First-principles data

| formula | symmetry | case | functional | remark | result |
|---|---|---|---|---|---|
| monoclinic Cd8S4Se3Te | Pm, monoclinic | - | PBE0@PBE | - | calculated maximum bandgap in the neighbourhood of the Fermi energy 1.609 eV; calculated E_gap (HOMO-LUMO) 1.609 eV |
| monoclinic Mg2TiSn3O10 | Cm, monoclinic | - | rigid-ion Morse (force field) | - | volume per atom 12.6 Å³/atom |
| (010)-oriented orthorhombic Cd2ZnTe3 surface | Imm2, orthorhombic | 6.7 Å thick film | DFT-PBEsol | - | ⟨dNN⟩ 2.683 Å; z_max − z_min of the slab's atomic positions 4.690 Å; shortest interatomic distance 2.631 Å |
| fcc aluminium | - | Si substitutional, 1 out of 27 | DFT-r2SCAN | - | lattice parameter a 3.983 Å; average nearest-neighbor distance at the 12-coordinate dopant site 2.811 Å; relative change in volume per atom -0.458 % |
| (10-10)-oriented trigonal YSc2N3 surface | P-3m1, trigonal | 8.5 Å thick film | PW91 | doubtful | E_vac − EF 3.77 eV |
| tetragonal Ni2Cu2N | P4/mmm, tetragonal | - | DFT-PBEsol | doubtful | average DOS within approximately ±0.4 eV of the Fermi level 0.677 states/eV per atom; spin polarization near EF -23.73 % |
| ferroselite (iron diselenide) | - | Co substitutional on Fe, 1 out of 8 | DFT-PBE | doubtful: it includes the strain energy of another functional's geometry | substitution energy 0.18 eV |
| (11-20)-oriented rhombohedral CdHgSSe surface | R3m, rhombohedral | 8.6 Å thick film | PBEsol+D3 | doubtful: it includes the strain energy of another functional's geometry | surface energy 0.42 J m⁻² |